Calculated properties

| crystal | space group | case | method | remark | Fermi contact hyperfine constant of ⁷⁵As [MHz] | ⁷⁵As anisotropic hyperfine constant b (A∥ = a + 2b) [MHz] |
|---|---|---|---|---|---|---|
| zinc-blende GaAs | F-43m | Os on Ga's site, charge 0, spin 1/2, about C3v symmetry, nucleus: As with 1 Os at 2.40 Å and 3 Ga at 2.46 Å, 2.4 Å from the atom with the most spin | PBEsol on HSE06 geometries | sensitive to the k-mesh; the isotropic part lacks core polarization; in a test radical the isotropic part was over 25% off the all-electron value | 99.0 | 19.9 |
| low quartz (silica) | - | complex formed by arsenic incorporated on the silicon sublattice and zirconium incorporated on the silicon sublattice, charge 0, spin 1/2, about C1 symmetry, nucleus: As with 4 O at 1.72 to 1.86 Å, part of the defect and with the most spin | r2SCAN on HSE06 geometries | this charge is never the stable one; the isotropic part lacks core polarization; in a test radical the isotropic part was over 25% off the all-electron value | 3881 | 101 |
| gallium nitride (GaN) | - | complex formed by arsenic incorporated on the nitrogen sublattice and calcium incorporated on the gallium sublattice, charge +2, spin 1/2, about C1 symmetry, nucleus: As with 1 N at 1.88 Å and 2 Ga at 2.36 to 2.38 Å, part of the defect and with the most spin | PBEsol on HSE06 geometries | the isotropic part lacks core polarization; in a test radical the isotropic part was over 25% off the all-electron value | 66.4 | 144 |
| carbon (C) | Fd-3m, cubic | complex formed by a substitutional arsenic dopant and a substitutional beryllium dopant, charge 0, spin 1/2, about C3v symmetry, nucleus: As with 3 C at 1.80 Å and 1 Be at 1.89 Å, part of the defect and with the most spin | PBEsol on HSE06 geometries | the isotropic part lacks core polarization; in a test radical the isotropic part was over 25% off the all-electron value | 1376 | 106 |